Computed values

Crystal, System, Method, "d_Hf-Si (new bond, product state) [angstrom]"
Si-H-terminated α-cristobalite SiO₂(101) (4.9 groups/nm²), "reaction Si-H* + Hf(NEtMe)4 → Si-Hf(NEtMe)3* + HNEtMe (Hf(NEtMe)4 = tetrakis(ethylmethylamido)hafnium), in-plane cell area 1.63 nm²", r2SCAN+rVV10, 2.77